DFT results

formula; symmetry; case; method; remark; result
Mn2CoGe; P4/mmm; +1.5% biaxial strain in the (001) plane; HSE; doubtful: it relaxed to a cell whose proportions differ from the given one's by over 8%; "density of states N(E) averaged over approximately EF ± 0.2 eV 0.285 states/eV per atom; spin polarisation of the electronic states near the Fermi level -9.69 %; highest spin moment of any atom 4.268 Bohr magnetons; energy relative to the unstrained structure 2.507 meV/atom; mean in-plane stress (negative in compression) 1.896 GPa"
triclinic Zn₂In₂GaGe; P1; +0.8% (001) biaxial strain; HISS+SOC; -; calculated electronic band gap 0.00 eV
cubic CoN; F4̄3m; -; DFT-LDA; -; "density of states N(E) averaged over approximately EF ± 0.2 eV 0.716 states/eV per atom; mean Fermi speed 5.012 10⁵ m/s"
hexagonal MoTaS₄; P6̄m2; -1.5% [0001] uniaxial strain, lateral dimensions fixed; rev-vdW-DF2; -; density of states N(E) averaged over approximately EF ± 0.2 eV 0.411 states/eV per atom
tetragonal Hf₄N₂O₅; I4cm; -; TASK; -; effective mass of electrons 0.81 m₀
Co5Ni7; C2/m; -; PET-OMat-S (machine-learned potential); -; mean atomic volume 10.8 A^3/atom
rhombohedral Fe₂Co₂Al; R3̄m; -; DFT-LDA; -; "atomic orbital magnetic moment (most magnetic element) 0.048 Bohr magnetons; Hill-averaged Poisson ratio 0.291; aggregate compressional wave velocity VP 6.727 km s⁻¹; isotropic aggregate VS 3.653 km s⁻¹; elastic-constant Debye temperature TD 549.9 K"
rhombohedral TaW₆Al; R3̄m; -; GGA-PBEsol; -; lowest zone-centre optic mode frequency (negative when imaginary) 108.5 cm-1
tetragonal IrCo; I4₁/amd; -; r²SCAN; -; "density of states N(E) averaged over approximately EF ± 0.2 eV 1.041 states/eV per atom; mean Fermi speed 3.697 10⁵ m/s; spin polarisation of the electronic states near the Fermi level -29.86 %; highest spin moment of any atom 1.808 Bohr magnetons"
cubic LaSn₂TaO₆; Fm3̄m; -; r²SCAN; -; formation energy from the elements -2.22 eV/atom
monoclinic C₆H₈Cl₂N₂Pd; P2/c; -; rMS-RPBEl; -; direction-averaged hole mass mh (harmonic mean) 1.096 m₀
Ca3Mg; Cmcm; +0.75% uniaxial strain along [001]; GGA-PBEsol; -; mean atomic volume 36.3 A^3/atom
tetragonal Au₄NiCd; P4/mmm; -; PBEsol+SOC; -; density of states N(E) averaged over approximately EF ± 0.2 eV 0.424 states/eV per atom
L10 FePt; P4/mmm; external pressure of 2 GPa; WC; -; atomic orbital magnetic moment (most magnetic element) 0.079 Bohr magnetons
tetragonal Ca₂MgPt₄Ge₃; P4̄m2; -; PET-OMat-S (machine-learned potential); -; "modulus of rigidity (Hill average) 22.28 GPa; Hill Young's modulus EH 62.08 GPa; stiffness matrix element C11 116.3 GPa; stiffness matrix element C12 67.83 GPa; stiffness matrix element C13 97.37 GPa; stiffness matrix element C33 156.9 GPa"
trigonal ScTi₂N₃; P3̄m1; lattice parameters set to ScHf₂N₃ values; r²SCAN; -; "average nearest-neighbor distance ⟨dNN⟩ 2.243 angstrom; mean distance between the titanium site and the 6 closest atoms 2.233 angstrom"